Relaxed structures from a DFT study of Ta on Si's site at the Frank partial of interstitial type in Si (Fd-3m)

They can include metastable forms and reference structures, such as a clean host or a free molecule. Learned potentials proposed many of the starting structures, and made any amorphous part.

The defect in the dipole's cell (Si623Ta, net moment 1 μB), relaxed in r2SCAN:
624
Lattice="20.0514 -20.3168 -0.0005 20.2121 20.3168 -0.0013 0 0 15.3992" pbc="T T T"
Si 25.358 -12.401 0.016
Si 25.371 -10.059 0.048
Si 18.647 -9.762 0.017
Si 14.116 -9.162 0.005
Si 20.897 -9.015 0.033
Si 14.132 -6.771 0.041
Si 25.572 6.785 0.038
Si 18.799 9.02 0.035
Si 25.583 9.179 0
Si 21.048 9.769 0.014
Si 14.328 12.407 0.027
Si 27.655 -9.537 0.092
Si 27.659 -7.157 0.091
Si 20.919 -6.663 0.068
Si 29.92 -6.574 0.109
Si 23.201 -5.979 0.081
Si 16.366 -5.9 0.061
Si 23.232 -3.601 0.122
Si 16.377 -3.521 0.107
Si 25.53 -2.915 0.116
Si 11.798 -2.811 0.117
Si 18.653 -2.741 0.11
Si 20.967 0.375 0.149
Si 21.045 2.748 0.112
Si 27.886 2.882 0.074
Si 23.33 3.523 0.109
Si 16.456 3.604 0.128
Si 23.338 5.907 0.058
Si 16.498 5.98 0.091
Si 9.78 6.558 0.125
Si 18.777 6.668 0.069
Si 12.044 7.141 0.111
Si 12.038 9.522 0.094
Si 14.32 10.061 0.056
Si 29.883 -4.184 0.179
Si 25.474 -0.458 0.179
Si 18.698 -0.369 0.167
Si 14.169 2.894 0.159
Si 9.761 4.162 0.172
Si 14.177 0.473 0.27
Si 11.915 -0.295 0.422
Si 27.741 0.423 0.374
Si 8.297 -1.339 1.474
Si 6.009 -1.136 1.603
Si 31.255 1.328 1.579
Si 33.623 -1.11 1.746
Si 5.952 1.125 1.66
Si 33.565 1.149 1.672
Si 3.842 1.953 1.747
Si 37.809 1.979 1.749
Si 22.077 18.348 1.74
Si 19.742 -19.149 1.762
Si 17.56 -15.996 1.848
Si 6.382 -4.766 1.843
Si 8.501 -3.634 1.841
Si 35.757 -1.928 1.783
Si 31.18 3.654 1.848
Si 33.303 4.784 1.847
Si 22.123 16.006 1.839
Si 19.929 19.157 1.764
Si 24.119 -16.064 1.873
Si 19.755 -15.205 1.862
Si 26.443 -13.255 1.941
Si 13.078 -13.206 1.874
Si 19.754 -12.874 1.9
Si 15.262 -12.233 1.893
Si 21.99 -12.149 1.919
Si 15.27 -9.876 1.927
Si 10.809 -9.568 1.894
Si 17.499 -9.023 1.945
Si 10.855 -7.191 1.888
Si 33.307 -4.716 1.914
Si 35.603 -4.237 1.88
Si 6.363 4.736 1.898
Si 28.845 7.222 1.89
Si 22.198 9.029 1.941
Si 28.887 9.598 1.89
Si 24.425 9.888 1.921
Si 17.701 12.155 1.921
Si 24.43 12.246 1.887
Si 19.935 12.883 1.898
Si 26.612 13.225 1.867
Si 19.928 15.215 1.86
Si 28.742 -10.446 2.023
Si 22.009 -9.813 1.956
Si 24.288 -9.194 1.976
Si 30.993 -7.498 2.031
Si 24.3 -6.828 2.006
Si 17.513 -6.662 1.982
Si 26.595 -6.262 2.036
Si 12.977 -6.029 1.969
Si 19.774 -5.893 1.996
Si 12.966 -3.594 2.032
Si 19.795 -3.531 2.031
Si 22.078 -2.808 2.04
Si 15.227 -2.736 2.042
Si 24.509 2.734 2.034
Si 19.891 3.528 2.033
Si 26.777 3.599 2.041
Si 19.922 5.892 1.996
Si 26.731 6.038 1.966
Si 13.11 6.206 2.04
Si 22.185 6.666 1.978
Si 15.39 6.827 2.014
Si 8.696 7.492 2.035
Si 15.409 9.192 1.982
Si 17.684 9.819 1.957
Si 10.956 10.441 2.022
Si 13.24 13.27 1.952
Si 26.609 -3.855 2.05
Si 28.937 -3.069 2.108
Si 22.09 -0.438 2.07
Si 24.341 0.328 2.118
Si 17.574 0.422 2.109
Si 17.601 2.798 2.055
Si 10.794 3.155 2.132
Si 13.073 3.799 2.075
Ta 27.048 -1.197 2.223
Si 15.307 -0.341 2.168
Si 10.876 0.717 2.423
Si 8.825 -0.07 3.337
Si 5.028 -1.926 3.549
Si 30.766 0.254 3.586
Si 7.151 1.595 3.58
Si 34.642 1.943 3.576
Si 20.754 -18.345 3.691
Si 32.391 -1.533 3.674
Si 2.872 -1.16 3.655
Si 36.82 -1.14 3.681
Si 2.84 1.153 3.671
Si 36.797 1.175 3.658
Si 18.908 18.355 3.689
Si 20.831 -16.003 3.783
Si 23.048 -15.266 3.801
Si 16.465 -15.229 3.777
Si 23.079 -12.953 3.842
Si 16.43 -12.908 3.814
Si 18.642 -12.104 3.829
Si 11.959 -10.223 3.82
Si 9.706 -6.538 3.804
Si 5.177 -4.215 3.758
Si 9.725 -4.148 3.789
Si 32.219 -3.848 3.836
Si 7.446 3.879 3.82
Si 29.997 4.208 3.801
Si 34.507 4.235 3.766
Si 30.001 6.583 3.807
Si 32.133 7.734 3.804
Si 25.584 9.18 3.848
Si 27.742 10.254 3.817
Si 21.048 12.11 3.826
Si 27.783 12.618 3.796
Si 23.261 12.92 3.808
Si 16.609 12.961 3.842
Si 23.221 15.242 3.769
Si 16.63 15.276 3.802
Si 18.848 16.012 3.78
Si 25.358 -12.398 3.867
Si 25.373 -10.054 3.903
Si 18.645 -9.765 3.867
Si 27.658 -9.532 3.946
Si 14.119 -9.16 3.855
Si 20.892 -9.023 3.885
Si 14.134 -6.769 3.891
Si 20.91 -6.676 3.919
Si 23.188 -6.002 3.937
Si 16.369 -5.898 3.912
Si 28.02 2.78 3.934
Si 23.335 3.523 3.941
Si 23.342 5.907 3.902
Si 16.498 5.98 3.941
Si 18.778 6.668 3.918
Si 25.575 6.786 3.882
Si 18.799 9.02 3.884
Si 12.038 9.523 3.945
Si 21.048 9.769 3.863
Si 14.32 10.06 3.905
Si 14.329 12.405 3.872
Si 27.664 -7.151 3.974
Si 29.921 -6.558 3.971
Si 29.906 -4.163 3.99
Si 23.21 -3.636 3.952
Si 16.382 -3.519 3.96
Si 25.488 -2.958 3.994
Si 11.798 -2.812 3.967
Si 18.661 -2.74 3.965
Si 25.48 -0.525 4.048
Si 18.721 -0.368 4.024
Si 28.451 0.233 3.963
Si 21.002 0.374 4.009
Si 21.053 2.747 3.957
Si 14.169 2.894 4.009
Si 16.456 3.604 3.978
Si 9.759 4.162 4.022
Si 9.779 6.559 3.976
Si 12.043 7.141 3.962
Si 14.176 0.472 4.121
Si 11.914 -0.296 4.272
Si 8.293 -1.339 5.324
Si 31.553 1.46 5.445
Si 6.005 -1.136 5.453
Si 33.717 -1.106 5.542
Si 5.949 1.125 5.51
Si 33.795 1.157 5.54
Si 19.738 -19.147 5.611
Si 35.825 -1.945 5.607
Si 3.838 1.953 5.598
Si 37.803 1.98 5.6
Si 22.074 18.35 5.589
Si 19.925 19.158 5.61
Si 24.117 -16.064 5.723
Si 17.56 -15.994 5.698
Si 19.756 -15.205 5.712
Si 13.098 -13.18 5.728
Si 15.277 -12.217 5.746
Si 10.811 -9.569 5.744
Si 10.855 -7.191 5.739
Si 6.381 -4.765 5.693
Si 35.615 -4.246 5.727
Si 8.5 -3.634 5.691
Si 31.223 3.729 5.717
Si 6.362 4.736 5.748
Si 33.337 4.819 5.71
Si 28.846 7.223 5.738
Si 28.888 9.6 5.742
Si 24.429 12.246 5.736
Si 19.935 12.883 5.747
Si 26.611 13.226 5.716
Si 19.928 15.215 5.708
Si 22.122 16.008 5.688
Si 26.443 -13.255 5.792
Si 19.755 -12.874 5.751
Si 21.99 -12.148 5.77
Si 15.279 -9.863 5.778
Si 22.012 -9.812 5.807
Si 24.288 -9.186 5.829
Si 17.507 -9.013 5.796
Si 17.522 -6.653 5.833
Si 12.977 -6.03 5.82
Si 19.785 -5.882 5.848
Si 33.316 -4.72 5.754
Si 26.793 3.585 5.828
Si 19.923 5.891 5.844
Si 26.74 6.031 5.799
Si 22.187 6.664 5.823
Si 22.198 9.028 5.789
Si 15.409 9.192 5.83
Si 17.684 9.82 5.806
Si 24.425 9.888 5.769
Si 17.7 12.156 5.769
Si 13.247 13.268 5.796
Si 28.743 -10.445 5.875
Si 30.999 -7.495 5.882
Si 24.31 -6.823 5.861
Si 26.589 -6.198 5.887
Si 26.649 -3.785 5.916
Si 12.966 -3.594 5.882
Si 19.821 -3.517 5.882
Si 22.115 -2.794 5.893
Si 15.228 -2.736 5.892
Si 22.183 -0.417 5.918
Si 17.604 2.798 5.903
Si 24.521 2.76 5.861
Si 19.895 3.526 5.879
Si 13.072 3.799 5.924
Si 13.11 6.206 5.889
Si 15.389 6.827 5.863
Si 8.696 7.492 5.886
Si 10.956 10.443 5.874
Si 28.925 -3.127 5.96
Si 15.309 -0.341 6.016
Si 17.578 0.421 5.955
Si 24.473 0.364 5.992
Si 10.793 3.154 5.981
Si 28.883 -0.682 6.201
Si 10.874 0.717 6.273
Si 8.821 -0.069 7.187
Si 30.894 0.107 7.217
Si 5.024 -1.925 7.4
Si 7.147 1.594 7.431
Si 20.749 -18.345 7.545
Si 32.549 -1.567 7.48
Si 2.867 -1.16 7.506
Si 36.832 -1.144 7.533
Si 2.836 1.153 7.523
Si 36.853 1.17 7.545
Si 34.718 1.956 7.48
Si 18.918 18.353 7.544
Si 20.83 -16.003 7.633
Si 16.48 -15.22 7.633
Si 5.175 -4.214 7.608
Si 9.724 -4.148 7.638
Si 34.527 4.245 7.626
Si 27.782 12.618 7.646
Si 23.218 15.243 7.618
Si 18.854 16.01 7.631
Si 23.047 -15.266 7.651
Si 23.079 -12.953 7.692
Si 16.439 -12.899 7.667
Si 25.359 -12.396 7.717
Si 18.651 -12.096 7.681
Si 11.956 -10.225 7.672
Si 18.653 -9.756 7.718
Si 14.118 -9.161 7.706
Si 20.901 -9.01 7.735
Si 14.135 -6.769 7.741
Si 9.706 -6.538 7.653
Si 32.246 -3.858 7.679
Si 7.445 3.879 7.67
Si 29.977 4.192 7.653
Si 23.343 5.906 7.748
Si 29.988 6.576 7.661
Si 25.578 6.778 7.721
Si 32.127 7.73 7.654
Si 18.799 9.02 7.732
Si 25.585 9.175 7.693
Si 21.047 9.769 7.71
Si 27.741 10.255 7.666
Si 21.048 12.111 7.675
Si 14.332 12.403 7.72
Si 23.259 12.922 7.656
Si 16.612 12.959 7.693
Si 16.637 15.273 7.654
Si 25.375 -10.053 7.752
Si 27.659 -9.521 7.793
Si 27.658 -7.138 7.807
Si 20.926 -6.659 7.77
Si 29.921 -6.553 7.819
Si 23.204 -5.972 7.787
Si 16.37 -5.897 7.762
Si 23.255 -3.596 7.818
Si 16.386 -3.518 7.808
Si 25.542 -2.889 7.844
Si 11.798 -2.812 7.817
Si 18.666 -2.739 7.811
Si 21.023 0.374 7.844
Si 21.058 2.747 7.801
Si 27.918 2.83 7.797
Si 23.341 3.522 7.786
Si 16.456 3.604 7.825
Si 16.498 5.98 7.789
Si 9.779 6.558 7.826
Si 18.778 6.668 7.765
Si 12.043 7.141 7.812
Si 12.038 9.523 7.795
Si 14.321 10.059 7.754
Si 29.934 -4.156 7.855
Si 18.735 -0.367 7.861
Si 14.169 2.893 7.857
Si 9.758 4.161 7.872
Si 25.575 -0.468 7.95
Si 14.176 0.472 7.967
Si 11.914 -0.296 8.12
Si 27.835 0.308 8.066
Si 8.29 -1.339 9.174
Si 31.4 1.36 9.21
Si 6.001 -1.136 9.304
Si 33.686 1.155 9.349
Si 33.743 -1.106 9.409
Si 5.945 1.125 9.362
Si 22.076 18.348 9.444
Si 19.759 -19.15 9.48
Si 6.379 -4.764 9.542
Si 8.499 -3.634 9.54
Si 35.847 -1.944 9.468
Si 3.833 1.952 9.451
Si 37.832 1.981 9.48
Si 31.199 3.66 9.55
Si 22.123 16.006 9.541
Si 19.927 19.156 9.469
Si 24.117 -16.065 9.574
Si 17.567 -15.994 9.553
Si 19.76 -15.204 9.565
Si 26.443 -13.255 9.641
Si 13.085 -13.201 9.576
Si 19.758 -12.872 9.602
Si 15.268 -12.228 9.595
Si 21.992 -12.146 9.62
Si 15.275 -9.871 9.628
Si 10.809 -9.568 9.595
Si 17.503 -9.017 9.645
Si 10.855 -7.19 9.588
Si 33.325 -4.727 9.604
Si 35.62 -4.245 9.579
Si 6.362 4.736 9.598
Si 33.316 4.791 9.555
Si 28.841 7.226 9.592
Si 22.197 9.028 9.637
Si 28.886 9.602 9.593
Si 24.423 9.889 9.613
Si 17.702 12.155 9.621
Si 24.427 12.247 9.583
Si 19.936 12.882 9.598
Si 26.609 13.227 9.565
Si 13.25 13.263 9.646
Si 19.928 15.214 9.562
Si 28.742 -10.444 9.721
Si 22.013 -9.811 9.657
Si 24.288 -9.185 9.677
Si 30.999 -7.491 9.731
Si 24.311 -6.822 9.708
Si 17.52 -6.656 9.683
Si 26.591 -6.203 9.733
Si 12.977 -6.029 9.669
Si 19.782 -5.883 9.697
Si 12.968 -3.593 9.731
Si 19.817 -3.519 9.732
Si 22.105 -2.789 9.743
Si 15.23 -2.736 9.74
Si 24.485 2.75 9.727
Si 17.604 2.798 9.749
Si 19.894 3.526 9.724
Si 26.744 3.611 9.709
Si 19.922 5.891 9.691
Si 26.725 6.05 9.658
Si 13.111 6.205 9.738
Si 22.185 6.664 9.67
Si 15.39 6.827 9.712
Si 8.696 7.494 9.734
Si 15.41 9.191 9.68
Si 17.685 9.818 9.656
Si 10.956 10.445 9.723
Si 26.633 -3.796 9.761
Si 28.908 -3.145 9.816
Si 22.14 -0.413 9.788
Si 17.582 0.421 9.795
Si 24.406 0.353 9.83
Si 10.794 3.154 9.83
Si 13.074 3.798 9.773
Si 15.312 -0.341 9.86
Si 28.83 -0.704 10.091
Si 10.875 0.717 10.12
Si 8.824 -0.07 11.034
Si 30.855 0.086 11.069
Si 5.023 -1.926 11.254
Si 32.528 -1.579 11.318
Si 7.151 1.594 11.278
Si 34.637 1.939 11.305
Si 20.756 -18.346 11.412
Si 2.865 -1.161 11.363
Si 36.829 -1.143 11.399
Si 2.841 1.152 11.383
Si 36.794 1.171 11.381
Si 18.916 18.354 11.404
Si 20.833 -16.003 11.486
Si 23.049 -15.266 11.502
Si 16.469 -15.228 11.481
Si 23.08 -12.952 11.542
Si 16.432 -12.906 11.516
Si 18.645 -12.1 11.53
Si 11.956 -10.228 11.52
Si 9.705 -6.536 11.503
Si 5.176 -4.215 11.459
Si 9.724 -4.147 11.487
Si 32.244 -3.869 11.527
Si 7.446 3.879 11.518
Si 29.973 4.174 11.492
Si 34.512 4.233 11.473
Si 29.991 6.565 11.505
Si 32.125 7.725 11.502
Si 25.578 9.188 11.543
Si 27.738 10.259 11.516
Si 21.048 12.109 11.527
Si 27.781 12.621 11.495
Si 23.261 12.918 11.508
Si 16.611 12.96 11.544
Si 23.22 15.241 11.47
Si 16.632 15.275 11.51
Si 18.85 16.011 11.484
Si 25.359 -12.396 11.566
Si 25.375 -10.053 11.599
Si 18.649 -9.76 11.567
Si 27.659 -9.526 11.641
Si 14.117 -9.163 11.555
Si 20.898 -9.013 11.583
Si 14.133 -6.771 11.591
Si 20.922 -6.662 11.618
Si 23.2 -5.976 11.633
Si 16.368 -5.899 11.611
Si 27.901 2.833 11.65
Si 23.318 3.532 11.641
Si 23.332 5.914 11.602
Si 16.499 5.98 11.639
Si 18.779 6.667 11.616
Si 25.562 6.799 11.574
Si 18.799 9.019 11.583
Si 12.039 9.52 11.642
Si 21.049 9.767 11.562
Si 14.322 10.058 11.604
Si 14.333 12.402 11.572
Si 27.657 -7.145 11.652
Si 29.918 -6.553 11.67
Si 29.932 -4.153 11.714
Si 23.245 -3.6 11.665
Si 16.383 -3.519 11.658
Si 25.529 -2.891 11.689
Si 11.798 -2.811 11.665
Si 18.662 -2.739 11.661
Si 18.708 -0.367 11.716
Si 20.98 0.378 11.697
Si 21.04 2.751 11.656
Si 14.171 2.893 11.706
Si 16.458 3.604 11.675
Si 9.759 4.161 11.721
Si 9.78 6.558 11.674
Si 12.044 7.139 11.659
Si 25.531 -0.469 11.781
Si 14.178 0.472 11.814
Si 27.784 0.31 11.936
Si 11.916 -0.296 11.967
Si 8.297 -1.339 13.023
Si 31.348 1.346 13.084
Si 6.008 -1.136 13.152
Si 5.957 1.125 13.212
Si 33.64 1.148 13.205
Si 19.723 -19.149 13.327
Si 35.813 -1.94 13.322
Si 33.698 -1.113 13.267
Si 3.849 1.953 13.301
Si 37.783 1.975 13.323
Si 22.068 18.349 13.3
Si 19.916 19.156 13.33
Si 24.12 -16.064 13.424
Si 17.559 -15.998 13.401
Si 19.754 -15.208 13.413
Si 13.081 -13.205 13.425
Si 15.264 -12.231 13.443
Si 10.808 -9.568 13.443
Si 10.854 -7.191 13.437
Si 6.382 -4.765 13.393
Si 35.607 -4.243 13.433
Si 8.501 -3.634 13.39
Si 31.187 3.656 13.399
Si 6.364 4.736 13.447
Si 33.307 4.785 13.403
Si 28.842 7.223 13.436
Si 28.886 9.6 13.438
Si 24.429 12.246 13.437
Si 19.935 12.883 13.449
Si 26.611 13.227 13.417
Si 19.927 15.215 13.412
Si 22.122 16.006 13.391
Si 26.444 -13.256 13.49
Si 19.753 -12.876 13.451
Si 21.988 -12.15 13.469
Si 15.272 -9.874 13.477
Si 22.009 -9.814 13.505
Si 24.284 -9.19 13.525
Si 17.501 -9.02 13.494
Si 17.516 -6.659 13.532
Si 12.976 -6.03 13.518
Si 19.779 -5.886 13.545
Si 33.309 -4.728 13.465
Si 26.726 3.641 13.548
Si 19.921 5.892 13.546
Si 26.716 6.067 13.5
Si 22.184 6.664 13.528
Si 22.197 9.028 13.491
Si 15.409 9.192 13.532
Si 17.685 9.819 13.507
Si 24.424 9.888 13.471
Si 17.7 12.156 13.473
Si 13.247 13.262 13.496
Si 28.742 -10.447 13.569
Si 30.999 -7.503 13.574
Si 24.306 -6.827 13.553
Si 26.585 -6.215 13.577
Si 26.633 -3.811 13.594
Si 12.965 -3.594 13.58
Si 19.81 -3.523 13.583
Si 22.099 -2.792 13.59
Si 15.225 -2.736 13.589
Si 22.102 -0.417 13.631
Si 17.566 0.422 13.65
Si 24.355 0.363 13.641
Si 17.6 2.798 13.604
Si 24.474 2.763 13.577
Si 19.891 3.528 13.582
Si 13.074 3.798 13.623
Si 13.111 6.206 13.588
Si 15.391 6.828 13.563
Si 8.696 7.491 13.584
Si 10.956 10.437 13.569
Si 28.896 -3.147 13.675
Si 15.301 -0.341 13.713
Si 10.795 3.154 13.68
Si 28.75 -0.699 13.959
Si 10.879 0.717 13.97
Si 8.828 -0.071 14.885
Si 30.777 0.078 14.951
Si 5.03 -1.926 15.1
Si 7.157 1.594 15.131
Si 20.757 -18.345 15.243
Si 32.47 -1.581 15.179
Si 2.875 -1.16 15.207
Si 2.842 1.153 15.222
Si 36.758 1.17 15.238
Si 34.589 1.927 15.172
Si 20.831 -16.004 15.333
Si 16.463 -15.232 15.328
Si 5.177 -4.215 15.309
Si 9.725 -4.148 15.338
Si 36.792 -1.144 15.259
Si 29.972 4.193 15.34
Si 34.505 4.227 15.321
Si 27.783 12.618 15.345
Si 23.221 15.241 15.319
Si 18.847 16.013 15.333
Si 18.888 18.357 15.258
Si 23.048 -15.267 15.351
Si 23.078 -12.954 15.39
Si 16.428 -12.909 15.365
Si 18.642 -12.103 15.379
Si 11.956 -10.224 15.369
Si 9.706 -6.538 15.353
Si 32.207 -3.874 15.387
Si 7.448 3.88 15.369
Si 29.993 6.576 15.353
Si 32.125 7.731 15.35
Si 27.741 10.254 15.366
Si 21.048 12.11 15.376
Si 23.261 12.92 15.358
Si 16.607 12.963 15.396
Si 16.629 15.278 15.359
